Within r²SCAN, NaLaIn4I8 (I-4) is found to have a formation energy from the elements of -1.00 eV per atom.
Cs2Rb2Te3S3 (P1) was studied in r²SCAN+rVV10, where its density equals 4.21 g/cc, its energy above the lowest-energy combination of other phases equals 21 meV per atom and its cohesive energy E_c equals 2.96 eV per atom.
Within r²SCAN+rVV10, HgZn2BeSe4 (I-42m) is found to have a density of 6.11 g/cc, an energy above the lowest-energy combination of other phases of 16 meV per atom and a cohesive energy E_c of 3.04 eV per atom.
Within Boltzmann equation in r²SCAN+rVV10, Ag2SiO3 (Pca2_1) (temperature: 300) is found to have a mean relative phonon linewidth at 300 K (dispersion-corrected r2SCAN) of 10.3 %.
Within r²SCAN, Be2SnP2Se (I-4m2) is found to have an incompressibility of 79 GPa.
NiAs-type IrSn (P6_3/mmc) was studied in r²SCAN, where its current spin polarization P (majority minus minority) equals 0.00 %, its min. plasma freq. over all directions equals 5.32 eV, its free-carrier plasma frequency along the direction where it is highest equals 6.91 eV, its resistivity scaling figure of merit ρ_0 × λ equals 11.3 10⁻¹⁶ Ω m², its resistivity × electron MFP, best axis equals 10.1 10⁻¹⁶ Ω m² and its resistivity times electron mean free path along the axis where the product is largest equals 14.9 10⁻¹⁶ Ω m².
ZnInTeI (R3m) was studied in r²SCAN+rVV10, where its average volume per atom equals 33.4 Å3/atom.
Nb4N5 (I4/m) was studied in r²SCAN, where its incompressibility equals 290 GPa.
Co4Cr2O9 (P321) was studied in HSE, where its calculated E_g (direct) equals 3.46 eV.
In2Te3S2 (C2/m) was studied in r²SCAN+rVV10, where its average volume per atom equals 30.3 Å3/atom.
AlNb3O6 (P6_322) was studied in r²SCAN, where its density equals 6.09 g/cc, its energy above the lowest-energy combination of other phases equals 62 meV per atom and its cohesive energy E_c equals 6.68 eV per atom.
Hg4BeTe5 (I-4) was studied in r²SCAN+rVV10, where its average volume per atom equals 31.8 Å3/atom.
ThRhPd2 (Cmcm) was studied in r²SCAN+rVV10, where its average volume per atom equals 17.8 Å3/atom.
the CaZn10In(210) surface (I4_1/amd) was studied in r²SCAN, where its surface energy equals 0.80 J m-2.
Within Ziman's formula (on r²SCAN's electron-phonon coupling, with PBEsol's spin-orbit correction), Hf2ZnGe2As2 (P-4m2) (spin-orbit: if heavy) is found to have a d ln ρ_e-ph/dT at T = 300 K (r2SCAN, SOC-corrected where applicable) of 0.369 % per K.
the WRuB4(001) surface (Pmma) was studied in r²SCAN, where its work function equals 4.62 eV.